Calculated properties

| Formula | Space group | Method | Result |
|---|---|---|---|
| CoPt3 | Pmm2 | r²SCAN | theoretical energy band gap 0.0 eV |
| SrPb2GeTe4 | P2/m | r2SCAN+rVV10 | volume 33 Å3/atom |
| Sc3Al2B2 | #65 | r²SCAN | Sc 3d PDOS at EF (states/eV/Sc atom) 0.49; Al 3p PDOS at EF (states/eV/Al atom) 0.13; B 2p PDOS at EF (states/eV/B atom) 0.12 |
| Fe4Pd5Cu | P4/mmm | r²SCAN | NN Fe–Pd separation 2.64 Å; NN Pd–Cu separation 2.64 Å |